Relaxed structures from a DFT study of these cases:
- tetrakis(ethylmethylamido)hafnium adsorbed on a full inhibitor layer of ethanol (bound by EtOH + OH* → C2H5O* + H2O; 5.9 per nm²) on amorphous HfO2 with 6.7 OH per nm²
- the reaction [C2H5O]* + Hf(NEtMe)4 → NEtMe* + [C2H5O]Hf(NEtMe)3 (Hf(NEtMe)4 = tetrakis(ethylmethylamido)hafnium) at a full inhibitor layer of ethanol (bound by EtOH + OH* → C2H5O* + H2O; 5.9 per nm²) on amorphous HfO2 with 6.7 OH per nm²
- the reaction O-H* + Hf(NEtMe)4 → O-Hf(NEtMe)3* + HNEtMe (Hf(NEtMe)4 = tetrakis(ethylmethylamido)hafnium) at a full inhibitor layer of ethanol (bound by EtOH + OH* → C2H5O* + H2O; 5.9 per nm²) on amorphous HfO2 with 6.7 OH per nm²
- tetrakis(ethylmethylamido)hafnium adsorbed on a full inhibitor layer of ethanol (bound by EtOH + OH* → C2H5O* + H2O; 5.9 per nm²), less one molecule per cell, on amorphous HfO2 with 6.7 OH per nm²
- the reaction Hf(NEtMe)4 → HfC12H32N4(H)* (in which the surface's O-H bond parts, with what it took from the surface in brackets; Hf(NEtMe)4 = tetrakis(ethylmethylamido)hafnium) at a full inhibitor layer of ethanol (bound by EtOH + OH* → C2H5O* + H2O; 5.9 per nm²), less one molecule per cell, on amorphous HfO2 with 6.7 OH per nm²
- the reaction [C2H5O]* + Hf(NEtMe)4 → NEtMe* + [C2H5O]Hf(NEtMe)3 (Hf(NEtMe)4 = tetrakis(ethylmethylamido)hafnium) at a full inhibitor layer of ethanol (bound by EtOH + OH* → C2H5O* + H2O; 5.9 per nm²), less one molecule per cell, on amorphous HfO2 with 6.7 OH per nm²
- the reaction O-H* + Hf(NEtMe)4 → O-Hf(NEtMe)3* + HNEtMe (Hf(NEtMe)4 = tetrakis(ethylmethylamido)hafnium) at a full inhibitor layer of ethanol (bound by EtOH + OH* → C2H5O* + H2O; 5.9 per nm²), less one molecule per cell, on amorphous HfO2 with 6.7 OH per nm²

They can include metastable forms and reference structures, such as a clean host or a free molecule. Learned potentials proposed many of the starting structures, and made any amorphous part.

A slab (C26H74Hf29N4O63), relaxed in r2SCAN+rVV10 with the first 49 atoms held:
196
Lattice="11.0452 0 0 -0.3012 10.8186 0 0 0 35" pbc="T T F"
H 3.936 6.808 6
O 4.147 7.473 6.655
H 0.503 1.544 7.021
H 2.618 3.776 7.005
O 1.034 0.885 7.479
O 1.971 3.436 7.627
H 6.892 8.544 7.691
O 1.544 9.102 7.869
O 9.528 8.735 8.066
Hf 3.057 7.979 8.209
H 4.377 10.627 8.22
O 2.018 6.307 8.3
O 4.565 9.685 8.311
O 6.901 8.257 8.61
Hf -0.088 9.996 8.559
O 10.165 4.413 8.75
Hf 2.333 1.742 8.914
O 4.261 1.958 8.916
Hf 1.026 4.792 8.981
H 6.879 6.044 8.958
O 9.872 0.572 9.287
O 6.962 5.309 9.578
O 7.571 2.533 9.751
Hf 8.725 8.243 9.782
O 1.72 0.124 9.932
Hf 5.617 9.168 10.042
O 1.548 3.061 10.13
Hf 8.717 4.309 10.109
O 3.958 7.954 10.117
Hf 5.618 2.347 10.356
O 9.403 6.454 10.389
O 10.53 9.066 10.431
O 5.564 0.263 10.567
Hf 8.797 1.012 10.78
O 7.66 9.826 10.836
O 0.983 5.385 10.872
O 5.046 4.194 10.951
O 6.887 7.56 10.973
O 9.74 2.813 11.216
Hf 6.206 5.764 11.69
O 1.466 8.172 11.661
Hf 0.733 10.249 11.7
Hf -0.152 6.857 11.828
Hf 0.517 3.438 11.92
O 7.726 4.499 11.956
O 4.279 2.079 12.061
O 6.846 1.814 12.203
Hf 3.387 7.977 12.179
O 5.192 9.052 12.168
O 9.965 0.185 12.263
O 4.171 6.122 12.349
O 0.996 1.491 12.356
Hf 5.168 0.299 12.643
O 10.275 5.038 12.571
O 2.784 10.198 12.56
Hf 4.034 3.961 12.814
O 9.402 8.114 12.82
Hf 7.374 8.664 12.765
O 2.066 4.006 13.155
O 6.766 6.864 13.454
O 6.716 10.446 13.496
Hf 7.463 3.151 13.583
O 5.794 4.315 13.618
O 0.439 9.918 13.733
O 0.423 6.86 13.879
Hf 10.771 1.071 13.993
O -0.064 3.157 14.198
O 3.02 8.123 14.244
O 8.844 1.753 14.316
Hf 10.258 5.143 14.549
O 4.479 0.028 14.554
O 8.303 4.709 14.824
Hf 10.157 8.617 14.756
Hf 2.246 10.094 14.754
O 3.845 2.791 14.872
H 5.646 5.089 14.93
O 7.886 8.714 14.938
O 6.496 1.87 14.97
O 1.527 1.237 15.096
Hf 1.869 3.346 15.123
O 3.223 5.222 15.128
Hf 7.869 0.16 15.163
Hf 1.929 6.797 15.334
Hf 7.527 6.613 15.401
O 9.587 10.52 15.394
O 9.559 6.829 15.564
O 0.764 5.039 15.794
O 5.777 5.524 15.84
O 0.989 8.627 15.854
Hf 4.831 1.456 15.953
O 3.337 0.008 16.706
O 6.516 0.127 16.775
H 7.78 2.978 16.921
Hf 4.178 4.898 16.961
O 2.493 3.545 17.195
O 2.906 6.639 17.208
H 6.679 8.995 17.309
O 5.14 2.976 17.402
O 7.476 6.919 17.368
H 5 9.468 17.534
C 6.034 9.809 17.643
H 1.887 1.123 17.661
H 7.397 4.527 17.68
H 2.912 8.609 17.747
C 2.439 0.19 17.804
H 9.074 8.177 17.756
H 1.405 10.194 17.789
C 7.491 3.456 17.859
H 9.883 5.827 18.022
H 0.702 3.007 18.069
H 1.048 4.734 18.073
C 1.499 3.748 18.214
C 2.904 7.633 18.234
C 8.44 7.418 18.251
H 10.619 0.941 18.393
C 6.195 2.877 18.377
H 0.781 7.656 18.536
H 6.331 1.823 18.619
H 8.295 3.3 18.583
O 4.88 5.451 18.684
C 9.326 6.325 18.82
H 3.824 7.531 18.81
C 3.184 0.218 19.121
H 3.9 1.046 19.141
C 1.69 7.505 19.121
H 7.935 7.933 19.081
C 6.336 10.146 19.09
H 7.35 10.537 19.201
H 5.86 3.394 19.279
H 8.724 5.579 19.341
H 9.355 9.73 19.346
H 3.427 10.108 19.295
H 5.938 0.057 19.495
C 10.357 0.934 19.454
H 10.038 6.743 19.534
H 5.806 7.103 19.455
H 9.377 1.403 19.568
C 2.083 3.626 19.604
H 1.648 6.519 19.591
H 2.887 4.35 19.749
C 5.61 6.054 19.71
H 6.256 9.243 19.701
H 2.484 2.63 19.787
H 6.595 5.572 19.781
H -0.009 9.875 19.803
H 2.483 0.363 19.948
H 1.72 8.259 19.912
H 0.04 1.548 19.993
C 10.043 10.326 19.965
H 1.304 3.826 20.344
H 7.648 2.733 20.56
H 9.784 3.887 20.733
C 4.894 5.956 21.044
H 3.915 6.439 21.001
H 8.807 8.273 21.186
H 4.744 4.911 21.326
N 9.68 10.203 21.363
H 10.545 8.273 21.532
H 7.339 1.367 21.627
C 7.693 2.408 21.607
C 9.599 8.801 21.74
C 9.701 3.758 21.828
H 5.482 6.441 21.827
H 8.026 5.146 21.972
N 9.045 2.5 22.126
H 1.24 10.525 22.08
H 6.964 3.005 22.172
H 10.726 3.702 22.21
H 9.607 5.885 22.202
C 9.014 4.991 22.41
H 2.541 1.116 22.482
H 6.386 9.674 22.581
H 9.381 8.687 22.805
C 1.842 0.37 22.893
Hf 9.794 0.761 22.86
N 0.682 0.997 23.495
H 8.896 4.896 23.492
C 6.113 9.703 23.64
H 2.105 10.591 23.626
H 5.029 9.823 23.713
H 6.843 0.978 23.882
H 6.373 8.738 24.077
H 1.75 2.642 24.243
C 7.144 0.03 24.341
N 8.292 10.735 24.289
C 1.068 1.852 24.602
H 10.33 3.093 24.589
H 8.456 8.778 25.128
H 9.913 9.771 25.21
H 1.645 1.273 25.342
C 10.917 2.489 25.289
C 8.821 9.807 25.268
H 6.814 0.088 25.391
H 10.256 1.732 25.718
H 0.195 3.148 26.096
H 8.556 10.107 26.294

A slab (C26H74Hf29N4O63), relaxed in r2SCAN+rVV10 with the first 49 atoms held:
196
Lattice="11.0452 0 0 -0.3012 10.8186 0 0 0 35" pbc="T T F"
H 3.936 6.808 6
O 4.147 7.473 6.655
H 0.503 1.544 7.021
H 2.618 3.776 7.005
O 1.034 0.885 7.479
O 1.971 3.436 7.627
H 6.892 8.544 7.691
O 1.544 9.102 7.869
O 9.528 8.735 8.066
Hf 3.057 7.979 8.209
H 4.377 10.627 8.22
O 2.018 6.307 8.3
O 4.565 9.685 8.311
O 6.901 8.257 8.61
Hf -0.088 9.996 8.559
O 10.165 4.413 8.75
Hf 2.333 1.742 8.914
O 4.261 1.958 8.916
Hf 1.026 4.792 8.981
H 6.879 6.044 8.958
O 9.872 0.572 9.287
O 6.962 5.309 9.578
O 7.571 2.533 9.751
Hf 8.725 8.243 9.782
O 1.72 0.124 9.932
Hf 5.617 9.168 10.042
O 1.548 3.061 10.13
Hf 8.717 4.309 10.109
O 3.958 7.954 10.117
Hf 5.618 2.347 10.356
O 9.403 6.454 10.389
O 10.53 9.066 10.431
O 5.564 0.263 10.567
Hf 8.797 1.012 10.78
O 7.66 9.826 10.836
O 0.983 5.385 10.872
O 5.046 4.194 10.951
O 6.887 7.56 10.973
O 9.74 2.813 11.216
Hf 6.206 5.764 11.69
O 1.466 8.172 11.661
Hf 0.733 10.249 11.7
Hf -0.152 6.857 11.828
Hf 0.517 3.438 11.92
O 7.726 4.499 11.956
O 4.279 2.079 12.061
O 6.846 1.814 12.203
Hf 3.387 7.977 12.179
O 5.192 9.052 12.168
O 9.965 0.185 12.262
O 4.17 6.122 12.35
O 0.997 1.491 12.355
Hf 5.167 0.299 12.641
O 10.273 5.037 12.571
O 2.785 10.198 12.56
Hf 4.035 3.962 12.814
O 9.401 8.114 12.819
Hf 7.372 8.663 12.768
O 2.067 4.005 13.154
O 6.766 6.862 13.458
O 6.716 10.447 13.496
Hf 7.463 3.152 13.584
O 5.794 4.316 13.62
O 0.44 9.916 13.731
O 0.421 6.86 13.877
Hf 10.772 1.07 13.992
O -0.064 3.156 14.196
O 3.022 8.123 14.242
O 8.846 1.752 14.31
Hf 10.256 5.143 14.548
O 4.48 0.032 14.552
O 8.301 4.707 14.829
Hf 10.156 8.616 14.754
Hf 2.248 10.096 14.752
O 3.847 2.793 14.88
H 5.643 5.087 14.941
O 7.885 8.712 14.938
O 6.503 1.877 14.978
O 1.531 1.235 15.091
Hf 1.868 3.345 15.121
O 3.221 5.218 15.128
Hf 7.872 0.163 15.16
Hf 1.929 6.796 15.329
Hf 7.524 6.61 15.409
O 9.588 10.518 15.39
O 9.557 6.828 15.562
O 0.762 5.04 15.79
O 5.774 5.518 15.853
O 0.99 8.626 15.852
Hf 4.837 1.455 15.955
O 3.344 0.012 16.704
O 6.518 0.124 16.77
H 7.77 3.013 17.007
Hf 4.168 4.887 16.965
O 2.475 3.544 17.195
O 2.903 6.636 17.203
H 6.694 8.983 17.259
O 5.111 2.957 17.425
O 7.484 6.914 17.379
H 5.01 9.438 17.486
C 6.04 9.784 17.608
H 1.87 1.094 17.668
H 9.127 8.114 17.746
H 2.908 8.608 17.735
C 2.45 0.176 17.806
H 7.308 4.546 17.755
H 1.437 10.163 17.79
C 7.436 3.48 17.937
H 0.68 2.986 18.043
H 1.005 4.717 18.05
H 9.842 5.742 18.042
C 1.467 3.738 18.199
C 2.89 7.633 18.225
C 8.466 7.393 18.256
C 6.151 2.855 18.418
H 0.763 7.653 18.488
H 6.309 1.798 18.633
H 8.215 3.351 18.689
O 4.847 5.429 18.698
C 9.31 6.272 18.836
H 3.803 7.532 18.813
H 9.583 10.07 18.776
C 3.205 0.218 19.118
H 3.907 1.057 19.13
H 9.371 1.495 19.126
C 1.661 7.51 19.093
H 7.987 7.944 19.078
C 6.335 10.084 19.062
H 7.357 10.445 19.204
H 5.792 3.339 19.331
H 3.465 10.116 19.283
H 8.678 5.562 19.37
H 0.162 10.221 19.438
H 5.949 0.003 19.476
H 10.044 6.67 19.541
H 5.802 7.055 19.483
C 2.034 3.627 19.596
H 1.615 6.527 19.568
H 6.22 9.169 19.649
H 10.986 1.79 19.745
H 2.83 4.36 19.743
C 10.16 10.042 19.713
H 2.444 2.636 19.789
C 5.53 6.028 19.757
H 6.479 5.497 19.919
H 1.671 8.271 19.877
H 2.514 0.35 19.956
C 9.963 1.521 20.058
H 10.084 9.032 20.12
H 1.248 3.825 20.33
H 9.52 3.587 20.506
N 9.981 0.205 20.663
H 3.753 6.519 20.894
C 9.416 2.605 20.973
C 4.711 6.016 21.037
H 8.358 2.441 21.192
H 4.511 4.991 21.358
H 7.829 6.984 21.401
H 1.09 1.543 21.759
H 5.25 6.526 21.838
H -0.161 7.292 21.828
H 9.956 2.64 21.926
H 6.883 10.084 21.921
H 6.345 0.815 22.031
H 9.074 5.936 22.084
C 8.202 6.544 22.33
H 0.538 8.787 22.446
C 6.862 0.045 22.627
Hf 9.453 10.618 22.65
H 7.438 5.873 22.73
C -0.2 8.004 22.664
C 1.339 1.459 22.818
H 2.334 0.99 22.889
N 9.53 8.59 22.857
H 1.438 2.479 23.223
N 8.006 0.586 23.337
C 8.544 7.639 23.336
H 5.819 10.395 23.288
N 0.333 0.693 23.527
H 7.215 2.52 23.51
H 0.147 7.475 23.566
H 7.633 8.188 23.595
C 7.702 1.752 24.138
H 8.9 7.169 24.269
H 8.648 2.188 24.479
C 0.679 0.554 24.929
H 1.673 0.086 25.03
H 5.84 1.083 25.044
C 6.813 1.471 25.346
H 10.339 9.533 25.312
H 0.771 1.551 25.39
H 9.708 0.182 25.642
C 10.404 10.552 25.702
H 6.641 2.386 25.917
H 7.279 0.734 26.004
H 10.674 10.491 26.756

A slab (C26H74Hf29N4O63), relaxed in r2SCAN+rVV10 with the first 49 atoms held:
196
Lattice="11.0452 0 0 -0.3012 10.8186 0 0 0 35" pbc="T T F"
H 3.936 6.808 6
O 4.147 7.473 6.655
H 0.503 1.544 7.021
H 2.618 3.776 7.005
O 1.034 0.885 7.479
O 1.971 3.436 7.627
H 6.892 8.544 7.691
O 1.544 9.102 7.869
O 9.528 8.735 8.066
Hf 3.057 7.979 8.209
H 4.377 10.627 8.22
O 2.018 6.307 8.3
O 4.565 9.685 8.311
O 6.901 8.257 8.61
Hf -0.088 9.996 8.559
O 10.165 4.413 8.75
Hf 2.333 1.742 8.914
O 4.261 1.958 8.916
Hf 1.026 4.792 8.981
H 6.879 6.044 8.958
O 9.872 0.572 9.287
O 6.962 5.309 9.578
O 7.571 2.533 9.751
Hf 8.725 8.243 9.782
O 1.72 0.124 9.932
Hf 5.617 9.168 10.042
O 1.548 3.061 10.13
Hf 8.717 4.309 10.109
O 3.958 7.954 10.117
Hf 5.618 2.347 10.356
O 9.403 6.454 10.389
O 10.53 9.066 10.431
O 5.564 0.263 10.567
Hf 8.797 1.012 10.78
O 7.66 9.826 10.836
O 0.983 5.385 10.872
O 5.046 4.194 10.951
O 6.887 7.56 10.973
O 9.74 2.813 11.216
Hf 6.206 5.764 11.69
O 1.466 8.172 11.661
Hf 0.733 10.249 11.7
Hf -0.152 6.857 11.828
Hf 0.517 3.438 11.92
O 7.726 4.499 11.956
O 4.279 2.079 12.061
O 6.846 1.814 12.203
Hf 3.387 7.977 12.179
O 5.192 9.052 12.168
O 9.964 0.185 12.264
O 4.171 6.121 12.346
O 0.997 1.492 12.357
Hf 5.164 0.298 12.643
O 10.274 5.037 12.571
O 2.784 10.199 12.56
Hf 4.034 3.962 12.813
O 9.401 8.113 12.819
Hf 7.373 8.662 12.766
O 2.065 4.008 13.155
O 6.767 6.861 13.455
O 6.715 10.445 13.496
Hf 7.463 3.15 13.584
O 5.793 4.314 13.618
O 0.439 9.917 13.732
O 0.422 6.86 13.878
Hf 10.772 1.07 13.993
O -0.064 3.156 14.198
O 3.021 8.124 14.243
O 8.846 1.754 14.315
Hf 10.259 5.143 14.548
O 4.477 0.029 14.555
O 8.304 4.705 14.827
Hf 10.156 8.616 14.754
Hf 2.245 10.096 14.757
O 3.845 2.79 14.871
H 5.648 5.081 14.927
O 7.885 8.71 14.938
O 6.498 1.874 14.973
O 1.528 1.236 15.094
Hf 1.869 3.346 15.121
O 3.226 5.224 15.126
Hf 7.87 0.163 15.158
Hf 1.93 6.797 15.331
Hf 7.527 6.607 15.403
O 9.587 10.519 15.393
O 9.559 6.828 15.564
O 0.766 5.04 15.79
O 5.78 5.514 15.84
O 0.99 8.627 15.854
Hf 4.833 1.456 15.953
O 3.337 0.013 16.713
O 6.51 0.121 16.762
H 7.805 2.946 17.048
Hf 4.179 4.897 16.959
O 2.49 3.547 17.189
O 2.905 6.637 17.207
H 6.685 8.979 17.249
O 5.124 2.967 17.411
O 7.472 6.899 17.374
H 4.996 9.43 17.459
C 6.025 9.778 17.593
H 1.887 1.127 17.674
C 2.436 0.191 17.81
H 7.359 4.502 17.757
H 9.072 8.154 17.751
H 2.903 8.605 17.753
H 1.399 10.196 17.785
C 7.458 3.435 17.961
H 9.871 5.8 18.029
H 10.489 0.91 18.136
H 0.687 3.047 18.06
H 1.07 4.764 18.067
C 1.5 3.769 18.206
C 2.898 7.627 18.237
C 8.437 7.401 18.253
C 6.145 2.847 18.42
H 0.774 7.636 18.535
H 6.274 1.789 18.648
H 8.217 3.298 18.735
O 4.873 5.454 18.682
C 9.323 6.309 18.826
H 3.818 7.525 18.814
C 6.305 10.079 19.049
C 3.174 0.204 19.133
C 1.683 7.493 19.123
H 7.935 7.923 19.081
C 10.269 0.936 19.207
H 3.885 1.034 19.169
H 9.38 9.691 19.208
H 7.319 10.463 19.186
H 9.276 1.373 19.346
H 5.78 3.346 19.32
H 3.421 10.093 19.292
H 8.721 5.573 19.359
H 10.043 6.731 19.53
H 5.6 10.803 19.458
C 2.088 3.635 19.592
H 1.648 6.509 19.597
H 5.736 7.089 19.561
H 6.211 9.164 19.638
H 10.994 1.596 19.692
H 2.935 4.312 19.714
C 5.588 6.015 19.74
H 0.002 9.955 19.666
H 2.43 2.62 19.792
H 6.593 5.574 19.768
C 10.03 10.36 19.791
H 1.706 8.253 19.91
H 2.469 0.329 19.961
H 1.334 3.901 20.336
H 9.807 3.767 20.459
H 7.317 3.73 20.918
C 4.89 5.795 21.069
H 3.902 6.262 21.073
H 9.061 8.273 21.166
N 9.656 10.315 21.188
H 4.763 4.727 21.266
C 9.882 3.563 21.542
H 10.754 8.546 21.617
H 6.839 0.166 21.711
H 10.837 3.036 21.681
C 9.735 8.958 21.703
C 7.5 3.272 21.901
H 5.477 6.226 21.884
H 5.101 8.985 21.877
N 8.815 2.67 21.966
H 10.83 5.46 21.981
H 6.727 2.518 22.065
H 9.073 5.516 22.061
H 6.799 8.55 22.138
C 9.943 4.896 22.284
Hf 9.35 0.815 22.63
C 5.953 9.104 22.552
H 7.35 4.058 22.654
C 6.309 10.58 22.71
H 9.455 8.917 22.764
H 5.72 0.314 23.058
H 9.986 4.74 23.365
H 0.623 10.096 23.383
H 5.682 8.652 23.508
N 7.736 0.037 23.589
H 1.941 0.649 23.817
H 0.982 3.473 23.832
N 10.884 0.972 23.958
C 1.008 0.125 24.066
H 9.887 2.57 24.843
C 0.938 3.05 24.838
C 10.844 2.039 24.947
C 7.204 10.523 24.976
H 1.903 2.589 25.054
H 7.102 9.443 25.15
H 0.819 10.545 25.087
H 6.588 0.184 25.354
H 0.797 3.868 25.549
H 8.341 0.054 25.585
H 10.846 1.608 25.963

A slab (C14H42Hf28O63), relaxed in r2SCAN+rVV10 with the first 49 atoms held:
147
Lattice="11.0452 0 0 -0.3012 10.8186 0 0 0 30" pbc="T T F"
H 3.936 6.808 6
O 4.147 7.473 6.655
H 0.503 1.544 7.021
H 2.618 3.776 7.005
O 1.034 0.885 7.479
O 1.971 3.436 7.627
H 6.892 8.544 7.691
O 1.544 9.102 7.87
O 9.528 8.735 8.066
Hf 3.057 7.979 8.209
H 4.377 10.627 8.22
O 2.018 6.307 8.3
O 4.565 9.685 8.312
O 6.901 8.257 8.61
Hf -0.088 9.996 8.559
O 10.165 4.413 8.75
Hf 2.333 1.742 8.914
O 4.261 1.958 8.916
Hf 1.026 4.792 8.981
H 6.879 6.044 8.958
O 9.872 0.572 9.287
O 6.962 5.309 9.578
O 7.571 2.533 9.751
Hf 8.725 8.243 9.782
O 1.72 0.124 9.932
Hf 5.617 9.168 10.042
O 1.548 3.061 10.13
Hf 8.717 4.309 10.109
O 3.958 7.954 10.117
Hf 5.618 2.347 10.356
O 9.403 6.454 10.389
O 10.53 9.066 10.431
O 5.564 0.263 10.567
Hf 8.797 1.012 10.78
O 7.66 9.826 10.836
O 0.983 5.385 10.872
O 5.046 4.194 10.951
O 6.887 7.56 10.973
O 9.74 2.813 11.216
Hf 6.206 5.764 11.69
O 1.466 8.172 11.661
Hf 0.733 10.249 11.7
Hf -0.152 6.857 11.828
Hf 0.517 3.438 11.92
O 7.726 4.499 11.956
O 4.279 2.079 12.061
O 6.846 1.814 12.203
Hf 3.387 7.977 12.179
O 5.192 9.052 12.168
O 9.964 0.183 12.263
O 4.171 6.122 12.348
O 0.996 1.49 12.354
Hf 5.166 0.298 12.641
O 10.272 5.037 12.571
O 2.785 10.197 12.56
Hf 4.036 3.963 12.815
O 9.402 8.115 12.819
Hf 7.371 8.66 12.769
O 2.068 4.001 13.152
O 6.771 6.86 13.46
O 6.715 10.446 13.495
Hf 7.462 3.152 13.585
O 5.794 4.316 13.622
O 0.44 9.916 13.73
O 0.422 6.859 13.875
Hf 10.771 1.069 13.99
O -0.064 3.155 14.193
O 3.023 8.122 14.242
O 8.844 1.752 14.309
Hf 10.255 5.142 14.547
O 4.478 0.031 14.553
O 8.302 4.706 14.833
Hf 10.157 8.616 14.751
Hf 2.246 10.094 14.754
O 3.849 2.794 14.884
H 5.651 5.091 14.942
O 7.884 8.712 14.941
O 6.5 1.873 14.977
O 1.53 1.235 15.089
Hf 1.867 3.342 15.118
O 3.223 5.218 15.121
Hf 7.87 0.162 15.157
Hf 1.93 6.794 15.326
Hf 7.529 6.614 15.418
O 9.587 10.519 15.387
O 9.561 6.829 15.564
O 0.764 5.038 15.785
O 0.991 8.625 15.848
O 5.779 5.52 15.855
Hf 4.835 1.451 15.956
O 3.334 0.004 16.707
O 6.51 0.118 16.765
Hf 4.167 4.882 16.957
H 7.795 2.914 17.065
O 2.475 3.535 17.192
O 2.896 6.627 17.202
H 6.658 8.971 17.257
O 5.125 2.964 17.415
O 7.503 6.923 17.384
H 4.988 9.461 17.519
C 6.028 9.787 17.614
H 1.874 1.094 17.679
H 2.914 8.596 17.743
C 2.441 0.168 17.812
H 7.395 4.469 17.798
H 9.097 8.176 17.804
H 1.418 10.162 17.798
H 0.683 2.94 18.024
C 7.463 3.398 17.986
H 0.978 4.676 18.042
H 9.901 5.823 18.05
C 1.455 3.704 18.189
C 2.871 7.62 18.229
C 8.458 7.414 18.285
C 6.133 2.839 18.435
H 0.74 7.636 18.426
H 6.24 1.781 18.669
O 4.847 5.432 18.686
H 8.217 3.227 18.76
C 9.334 6.309 18.848
H 3.765 7.504 18.842
C 3.198 0.196 19.123
H 3.898 1.037 19.148
C 1.617 7.509 19.061
H 7.948 7.918 19.115
C 6.365 10.096 19.058
H 7.391 10.457 19.15
H 5.771 3.351 19.329
H 8.724 5.556 19.346
H 3.461 10.094 19.276
H 5.994 0.02 19.485
H 5.743 7.085 19.487
C 2.012 3.592 19.59
H 1.559 6.535 19.551
H 10.037 6.716 19.576
C 5.56 6.03 19.725
H 6.27 9.188 19.657
H 2.436 2.608 19.778
H 2.792 4.338 19.754
H 6.55 5.561 19.8
H 1.6 8.284 19.832
H 2.504 0.312 19.959
H 1.213 3.771 20.315
C 4.827 5.905 21.048
H 3.848 6.386 21.001
H 4.678 4.854 21.308
H 5.404 6.377 21.847

A slab (C26H74Hf29N4O63), relaxed in r2SCAN+rVV10 with the first 49 atoms held:
196
Lattice="11.0452 0 0 -0.3012 10.8186 0 0 0 35" pbc="T T F"
H 3.936 6.808 6
O 4.147 7.473 6.655
H 0.503 1.544 7.021
H 2.618 3.776 7.005
O 1.034 0.885 7.479
O 1.971 3.436 7.627
H 6.892 8.544 7.691
O 1.544 9.102 7.87
O 9.528 8.735 8.066
Hf 3.057 7.979 8.209
H 4.377 10.627 8.22
O 2.018 6.307 8.3
O 4.565 9.685 8.311
O 6.901 8.257 8.61
Hf -0.088 9.996 8.559
O 10.165 4.413 8.75
Hf 2.333 1.742 8.914
O 4.261 1.958 8.916
Hf 1.026 4.792 8.981
H 6.879 6.044 8.958
O 9.872 0.572 9.287
O 6.962 5.309 9.578
O 7.571 2.533 9.751
Hf 8.725 8.243 9.782
O 1.72 0.124 9.932
Hf 5.617 9.168 10.042
O 1.548 3.061 10.13
Hf 8.717 4.309 10.109
O 3.958 7.954 10.117
Hf 5.618 2.347 10.356
O 9.403 6.454 10.389
O 10.53 9.066 10.431
O 5.564 0.263 10.567
Hf 8.797 1.012 10.78
O 7.66 9.826 10.836
O 0.983 5.385 10.872
O 5.046 4.194 10.951
O 6.887 7.56 10.973
O 9.74 2.813 11.216
Hf 6.206 5.764 11.69
O 1.466 8.172 11.661
Hf 0.733 10.249 11.7
Hf -0.152 6.857 11.828
Hf 0.517 3.438 11.92
O 7.726 4.499 11.956
O 4.279 2.079 12.061
O 6.846 1.814 12.203
Hf 3.387 7.977 12.179
O 5.192 9.052 12.168
O 9.96 0.178 12.26
O 1.001 1.493 12.343
O 4.165 6.125 12.353
O 10.259 5.037 12.547
Hf 5.153 0.303 12.648
O 2.786 10.179 12.573
Hf 7.358 8.689 12.749
Hf 4.041 3.946 12.818
O 9.381 8.099 12.805
O 2.069 4.133 13.19
O 6.707 6.891 13.451
O 6.701 10.464 13.493
Hf 7.398 3.177 13.595
O 5.773 4.349 13.635
O 0.431 9.898 13.714
O 0.403 6.859 13.894
Hf 10.751 1.065 13.974
O -0.063 3.148 14.141
O 8.822 1.777 14.323
O 2.999 8.054 14.275
Hf 10.241 5.142 14.518
O 4.469 0.021 14.563
Hf 10.164 8.628 14.728
O 3.77 2.732 14.76
O 8.27 4.724 14.84
Hf 2.243 10.064 14.759
O 7.882 8.723 14.908
O 1.509 1.177 15.046
O 6.444 1.901 14.979
Hf 1.84 3.293 15.119
Hf 7.856 0.193 15.152
Hf 7.562 6.648 15.305
Hf 1.899 6.759 15.431
O 9.57 10.521 15.367
O 9.521 6.842 15.544
O 3.178 5.109 15.691
O 0.7 5.04 15.761
O 0.95 8.613 15.848
Hf 4.762 1.486 15.938
H 10.137 2.845 16.55
O 3.025 10.799 16.706
O 6.525 0.201 16.77
H 10.834 1.335 17.162
O 1.855 3.176 17.212
O 7.101 6.749 17.166
H 7.357 2.758 17.252
C 10.563 2.356 17.432
H 1.765 1.009 17.548
O 4.64 2.928 17.535
O 2.343 6.661 17.488
H 6.282 9.105 17.575
Hf 3.339 4.753 17.717
C 2.369 0.135 17.766
H 6.862 4.363 17.815
H 1.408 10.084 17.751
C 6.355 10.15 17.898
H 8.523 10.198 17.931
C 0.678 3.131 18.026
H 9.742 6.791 17.972
H 2.792 8.58 18.039
C 6.975 3.32 18.107
H 9.768 2.309 18.18
H 0.353 4.158 18.226
H 9.071 5.173 18.17
H 0.331 8.249 18.41
O 4.893 5.68 18.485
C 7.628 6.753 18.475
C 2.402 7.667 18.495
C 5.643 2.778 18.564
C 9.038 6.198 18.551
H 5.517 10.34 18.576
C 7.678 10.421 18.593
H 5.724 1.715 18.827
H 8.044 0.655 18.883
H 7.707 3.257 18.916
H 7.613 7.779 18.86
H 0.962 2.677 18.979
C 3.019 0.292 19.123
H 6.964 6.167 19.112
C 1.061 7.9 19.141
H 3.563 1.236 19.192
H 3.127 7.342 19.245
H 3.4 10.286 19.341
H 4.991 5.806 19.43
H 5.298 3.3 19.464
O 2.582 4.562 19.53
H 7.799 9.809 19.489
H 9.363 6.189 19.596
H 0.691 6.978 19.592
H 5.031 8.212 19.81
H 2.247 0.3 19.898
H 1.156 8.655 19.925
H 0.691 4.624 20.332
C 1.749 4.574 20.641
H 6.172 9.222 20.702
H 9.927 9.522 20.706
H 8.857 4.167 20.764
C 5.301 8.576 20.811
H 7.159 4.603 20.86
H 1.68 2.437 20.976
H 3.853 6.471 21.115
H 1.933 5.481 21.24
H 10.082 7.857 21.237
H 4.465 9.196 21.174
C 1.957 3.346 21.512
C 8.04 4.381 21.472
C 9.875 8.87 21.595
H 8.505 0.108 21.671
H 7.449 2.308 21.671
N 5.585 7.485 21.727
H 3.006 3.258 21.798
C 4.37 6.755 22.046
N 8.531 8.895 22.146
H 0.913 9.147 22.142
H 10.476 5.434 22.168
N 8.357 5.565 22.242
C 7.77 3.134 22.312
H 5.196 4.769 22.287
H 1.352 3.409 22.421
C 8.099 10.229 22.517
H 3.663 7.412 22.585
C -0.078 9.289 22.579
Hf 7.388 7.288 22.68
H 8.661 2.804 22.849
H 7.04 10.231 22.801
C 4.628 5.503 22.865
C 9.654 5.522 22.894
H -0.168 10.34 22.859
H 6.982 3.326 23.044
H 3.687 5.037 23.161
H 8.658 10.652 23.362
H 9.829 6.45 23.46
H -0.136 8.692 23.493
H 9.748 4.699 23.616
H 5.188 5.737 23.776
H 5.774 8.993 24.476
N 7.029 7.324 24.693
H 7.889 5.488 25.141
C 6.22 8.382 25.267
C 7.481 6.354 25.673
H 5.389 7.971 25.861
H 6.786 9.061 25.919
H 9.407 7.248 26.095
H 6.618 5.982 26.251
C 8.536 6.883 26.643
H 8.149 7.706 27.246
H 8.861 6.096 27.327
